| crystal | space group | functional | shear modulus (Hill average) [GPa] | Young's modulus (Hill average) [GPa] | Poisson's ratio (Hill average) | longitudinal speed of sound in a polycrystal [km/s] | transverse speed of sound in a polycrystal [km/s] | elastic Debye temperature [K] |
|---|---|---|---|---|---|---|---|---|
| CoPdNi$_3$ | Imm2 | MACE-MPA-0 (machine-learned potential) | 89.71 | 233.7 | 0.302 | 5.776 | 3.075 | 447.4 |